Task: estimate the DFT (PBE) result for trigonal Al₂AsSb (space group P3m1).
Answer: volume per atom 26.9 Å^3/atom

Q: What does DFT (PBEsol) give for hexagonal WSbCl (space group P-6m2)?
A: The density of electronic states g(E) within roughly 0.2 eV on either side of the Fermi level is 0.777 states/eV per atom.

Q: What does DFT (PBE) give for rhombohedral InGaNAs (space group R3m) (shear strain of +1.5% between the [0001] and [1-100] directions)?
A: The strain energy per atom is 0.418 meV per atom and the τ_shear is 0.462 GPa.

Q: What does DFT (PBEsol) give for tetragonal CsAgPb₂Br₆ (space group P4/mmm)?
A: The theoretical energy gap is 0.84 eV.

Task: estimate the PBE+U result for monoclinic Cs₂Cr₆O₁₃ (space group C2/m).
Answer: maximum atom-resolved spin moment 2.630 μB

Task: estimate the DFT (PBE) result for half-Heusler LiAuSb (+1.5% strain applied along the [110] axis).
Answer: electronic DOS g(E_F) 0.437 states/eV per atom, mean magnitude of the group velocity on the Fermi surface 7.767 10⁵ m/s, strain energy per atom 0.352 meV per atom and uniaxial tensile stress (negative in compression) 0.375 GPa

Task: estimate the DFT-LDA result for tetragonal LaPd₂P₂ (space group I4/mmm) (remark: doubtful: it includes the strain energy of another functional's geometry).
Answer: E_form -1.08 eV/atom

Task: estimate the PET-OMat-S (machine-learned potential) result for orthorhombic InGaSb₂ (space group Pmn2₁).
Answer: volume per atom 33.1 Å^3/atom